Calculated properties

When LaNiPdGa2 [P4/nmm] is calculated with DFT (r2SCAN), the width of hyperbolic range is 0.00 eV and the mean interband ε2 from 800 to 2500 nm is 41.

We ran DFT (r2SCAN) on ZnCu₃Ca₃ [Cmcm, orthorhombic] and found that its width of hyperbolic range is 0.00 eV and its mean interband ε2 from 800 to 2500 nm is 47.

We ran DFT (r2SCAN) on Ag3Zn4 [Immm] and found that its width of hyperbolic range is 0.00 eV and its mean interband ε2 from 800 to 2500 nm is 14.

We ran DFT (r2SCAN) on Sc2Ni2In [P4/mbm] and found that its width of hyperbolic range is 0.00 eV and its mean interband ε2 from 800 to 2500 nm is 44.

We ran DFT (r2SCAN) on AlMg₂Ca₃ [Cmmm, orthorhombic] and found that its width of hyperbolic range is 0.00 eV and its mean interband ε2 from 800 to 2500 nm is 26.

We ran r2SCAN+rVV10 on AlBa₂ [I4/mmm, tetragonal] and found that its width of hyperbolic range is 0.00 eV and its mean interband ε2 from 800 to 2500 nm is 25.

When Mo₄V₃Nb₄ [C2/m, monoclinic] is calculated with DFT (r2SCAN), the width of hyperbolic range is 0.00 eV and the mean interband ε2 from 800 to 2500 nm is 48.

We ran DFT (r2SCAN) on Ni5CuZn6 [Cmmm] and found that its width of hyperbolic range is 0.00 eV and its mean interband ε2 from 800 to 2500 nm is 17.